formula, symmetry, system, theory, remark, result
Zn3MnSe4 (1 0 2), I-42m, "top layer Zn3MnSe4, then Zn3MnSe4, from the bulk band edges", r²SCAN, -, electron affinity 3.94 eV
Ag2CdSiTe2Se2, C2, point defect Vac_Cd, r2SCAN+rVV10 with HSE06 band edges, -, transition level above valence band (0/-1) 0.10 eV; transition level below conduction band (0/-1) 1.23 eV; transition level above valence band (-1/-2) 0.37 eV; transition level below conduction band (-1/-2) 0.95 eV
monoclinic ZrO2, -, point defect W_Zr, r²SCAN, -, transition level above valence band (+2/+1) 2.38 eV; transition level above valence band (+1/0) 2.88 eV; transition level above valence band (0/-1) 4.15 eV
Ba6Au2Al, Fmmm, -, r2SCAN+rVV10, -, energy of formation -0.39 eV per atom
Ca(SCN)2, C2/c, P on S's site, r2SCAN with HSE06 band edges, -, unpaired electrons (charge +2) 1; unpaired electrons (charge +1) 0.00; unpaired electrons (charge 0) 1; unpaired electrons (charge -1) 0.00
ZrF4, P2_1/c, point defect Cu_i, r2SCAN with HSE06 band edges, further charges may be stable, unpaired electrons (charge +3) 2; unpaired electrons (charge +2) 1; unpaired electrons (charge +1) 0.00; unpaired electrons (charge 0) 1
monoclinic Ga2O3, -, "point defect W_Ga, site 4i at 0.34 0 0.19", r2SCAN with HSE06 band edges, -, unpaired electrons (charge +3) 0.00; unpaired electrons (charge +2) 1; unpaired electrons (charge +1) 2; unpaired electrons (charge 0) 3
AuAsTe4, C2/m, -, r2SCAN+rVV10, -, energy of formation 0.01 eV per atom
SrGeO3, P-1, point defect H_i, DD-RSH-CAM, -, transition level above valence band (+1/-1) 5.70 eV; transition level below conduction band (+1/-1) 1.74 eV
Y2NS, R-3m, "(10-11) surface, ending in half a plane of Y over S and, on the other side, ending in half a plane of Y over N", r²SCAN, -, mean surface energy 1.47 J/m²; mean tensile surface stress averaged over directions 0.8 N/m
β-Si3N4, P63/m, Pt on Si's site, r2SCAN with HSE06 band edges, -, unpaired electrons (charge +2) 0.00; unpaired electrons (charge +1) 1; unpaired electrons (charge 0) 0.00; unpaired electrons (charge -1) 1; unpaired electrons (charge -2) 0.00; unpaired electrons (charge -3) 1
WMo3 (1 0 0), P4/mmm, "top layer half a plane of Mo, then WMo", r²SCAN, -, surface energy 3.69 J/m²
Hf4NbC5 (0001), R-3m, "top layer half a plane of Nb, then C", r²SCAN, -, outer atoms move out from slab middle (Nb) -0.30 Å
monoclinic Cr3Te4, -, -, r2SCAN+rVV10, -, energy of formation -0.46 eV per atom
InGaZnO4, P2/m, "(Vac_Zn–Al_Zn) defect complex, an ordered alloy", r²SCAN, the host may rearrange around Al_Zn–v_Zn(+2); a lower state of Al_Zn–v_Zn(+2) may be missing, transition level above valence band (+2/-1) -0.05 eV
Sr3LaP3 (1 0 0), P2_13, "top layer half a plane of P, then SrLa, from the bulk band edges", r2SCAN+rVV10, -, electron affinity 2.16 eV